Simulation summary

HSE06 hybrid DFT gives a neutral missing Zr atom in tetragonal ScZrTiAl in P4/nmm (32-atom cell, chemical potentials of the pure elements) (remark: doubtful: it includes the strain energy of another functional's geometry) a formation energy E_f of 2.7 eV.

HSE06 hybrid DFT gives the (010) surface of Cd3HgSe4 in Pmn21 (14.9 Å film) an ionization potential (IP) of 6.1 eV.

DFT (PBEsol) gives a neutral Ca interstitial in Ca3LaAu4 in Im-3m (32-atom cell) an electronic DOS in a window of about ±0.4 eV centered on the Fermi energy of 0.647 states/eV per atom.

r2SCAN meta-GGA gives Ir substituting for Co (next to 2 B) in Co21Ga2B6 in Fm-3m (1 in 21) (remark: doubtful) a cell spin magnetic moment of 24.31 μ_B.

r2SCAN meta-GGA predicts that substitutional Co on the Cu site in orthorhombic AuCuZn2 in Pmmn (1 out of 8) has an a-axis lattice constant of 4.415 Å, a lattice parameter b of 5.596 Å, a c of 4.561 Å, an average distance from the dopant site to its 12 nearest neighbors of 2.716 Å and a change in average atomic volume of -0.084 %.

PET-OMAD-S (machine-learned potential) predicts that cubic V3SbRh12 in Im-3m has a bulk elastic modulus of 248 GPa.

DFT (PBEsol) predicts that MnN in Fm-3m (remark: not the ground state) has an electronic DOS in a window of about ±0.4 eV centered on the Fermi energy of 0.619 states/eV per atom, a spin polarization P close to the Fermi level of -22.72 % and a largest local magnetic moment (spin contribution) of 2.385 μ_B. Experiment gives MnN (θ, tetragonally distorted rocksalt, I4/mmm) an ordered moment of 3.3 μB (for Mn, 298 K, neutron powder diffraction).

DFT-LDA predicts that tetragonal MgMnCu2S4 in I-42m has a magnetization M of 0.4 μB/atom.

r2SCAN+D4 predicts that the monoclinic ordered Cd0.4Zn0.6S0.2Se0.8 (100) surface in C2 (13.7-Å-thick slab) has an electron affinity of 4.4 eV.

r2SCAN meta-GGA gives the rhombohedral MgRh2Bi4 (10-11) surface in R-3m (7.7-Å-thick slab) a surface energy γ of 0.7 J/m2.

MS-B86bl gives substitutional Ag on the Au site (4-fold site) in monoclinic BaAu3Ge in C2/m (1 out of 18) an electronic DOS in a window of about ±0.4 eV centered on the Fermi energy of 0.367 states/eV per atom.

r2SCAN meta-GGA gives Zn3Al3As2PS3 in Cm a V/N of 21 Å^3/atom.